1. tetragonal Al$_{8}$CaFe$_{4}$ (space group #139), neutral iron vacancy, 26-atom simulation cell: PBEsol (remark: doubtful: it relaxed to a cell whose proportions differ from the given one's by over 8%) near-Fermi-level density of states (DOS, window half-width ≈ 0.4 eV) 0.624 states/eV per atom, spin polarisation near the Fermi level -22.84 %, net spin magnetic moment per cell 8.381 μB, maximum atom-resolved spin moment 1.631 μB
2. monoclinic BaCa$_{8}$Sr$_{4}$ (space group #12): HSEsol near-Fermi-level density of states (DOS, window half-width ≈ 0.4 eV) 0.939 states/eV per atom
3. monoclinic In$_{4}$SSe$_{2}$Te$_{3}$ (space group #8), germanium-for-indium substitution (next to 5 Te), 1 in every 12 substituted: r2SCAN+D3(BJ) (remark: doubtful: the cells may differ in a second way, such as a distortion that only some of them made, so their differences needn't come from the stated change) near-Fermi-level density of states (DOS, window half-width ≈ 0.4 eV) 0.258 states/eV per atom
4. SrRuPb2O6 (space group P21/c): r2SCAN near-Fermi-level density of states (DOS, window half-width ≈ 0.4 eV) 0.202 states/eV per atom, spin polarisation near the Fermi level 74.56 %, maximum atom-resolved spin moment 1.620 μB
5. Ta3Sn (space group Pm-3n), As substituting for Sn, 1 in 8: HSE06 near-Fermi-level density of states (DOS, window half-width ≈ 0.4 eV) 0.709 states/eV per atom
6. monoclinic Mo$_{5}$Nb$_{6}$Rh (space group #12), neutral molybdenum vacancy (site 3 of 3), 24-atom simulation cell: PBEsol near-Fermi-level density of states (DOS, window half-width ≈ 0.4 eV) 0.685 states/eV per atom
7. YSc2Pd4In (space group R-3m), La substituting for Y, 1 in 4: PBEsol near-Fermi-level density of states (DOS, window half-width ≈ 0.4 eV) 0.596 states/eV per atom
8. TaB2 (space group P-3m1), Y substituting for Ta, 1 in 18: HSE06 near-Fermi-level density of states (DOS, window half-width ≈ 0.4 eV) 0.265 states/eV per atom
9. hexagonal Ba$_{3}$Ga$_{2}$In$_{3}$ (space group #194): r2SCAN+SOC near-Fermi-level density of states (DOS, window half-width ≈ 0.4 eV) 0.476 states/eV per atom
10. SnSi3C2Ge2 (space group Fmm2), neutral Si interstitial, 32-atom cell: r2SCAN+SOC (remark: doubtful: the cells may differ in a second way, such as a distortion that only some of them made, so their differences needn't come from the stated change) near-Fermi-level density of states (DOS, window half-width ≈ 0.4 eV) 0.179 states/eV per atom
11. trigonal CaMg$_{6}$Y$_{2}$ (space group #162): OFR2 near-Fermi-level density of states (DOS, window half-width ≈ 0.4 eV) 0.866 states/eV per atom
12. trigonal MoP$_{4}$TaW$_{2}$ (space group #156): WC near-Fermi-level density of states (DOS, window half-width ≈ 0.4 eV) 0.411 states/eV per atom
13. rhombohedral Ca$_{3}$In$_{3}$MgSr (space group #160): r2SCAN+SOC near-Fermi-level density of states (DOS, window half-width ≈ 0.4 eV) 0.498 states/eV per atom
14. tetragonal CuNi$_{3}$ (space group #123), silver-for-copper substitution, 1 in every 8 substituted: OFR2 near-Fermi-level density of states (DOS, window half-width ≈ 0.4 eV) 1.159 states/eV per atom, spin polarisation near the Fermi level -59.42 %, net spin magnetic moment per cell 13.68 μB, maximum atom-resolved spin moment 0.652 μB
15. orthorhombic In$_{3}$Mg$_{2}$Rh (space group #51), neutral magnesium-on-indium antisite defect (8-fold site), 24-atom simulation cell: PBEsol near-Fermi-level density of states (DOS, window half-width ≈ 0.4 eV) 0.384 states/eV per atom
16. tetragonal La$_{3}$N$_{3}$Ni$_{2}$P$_{2}$ (space group #139), neutral nitrogen vacancy (next to 1 P), 50-atom simulation cell: PBEsol near-Fermi-level density of states (DOS, window half-width ≈ 0.4 eV) 0.305 states/eV per atom